{"formula": "NaYTl2Cl6", "sg": "R-3", "xc": "DFT-HSE06", "energy of formation [eV/atom]": -1.86}